Computed values

[r²SCAN+rVV10] Pb₂BO₆N (P3): calculated minimum direct band gap = 3.30 eV
[HSE06] tetragonal CrRbF₃ perovskite: calculated minimum direct band gap = 3.95 eV